Computed values

VSnTe4 [P3m1] (no spin) was studied in LDA (VWN) (remark: doubtful: it includes the strain energy of another functional's geometry), where its energy relative to the ferromagnetically initialized configuration equals 99.13 meV per V atom.
cubic SrVO3 [Pm-3m] (no spin) was studied in LDA (VWN) (remark: doubtful: it includes the strain energy of another functional's geometry), where its energy relative to the ferromagnetically initialized configuration equals -0.95 meV per V atom.
spinel Mg2VO4 (no spin) was studied in DFT (r2SCAN), where its energy relative to the ferromagnetically initialized configuration equals 451.0 meV per V atom.
Within DFT (PBE), VSi5C6 [P3m1] (no spin) (remark: doubtful: it includes the strain energy of another functional's geometry) is found to have an energy relative to the ferromagnetically initialized configuration of 18.37 meV per V atom.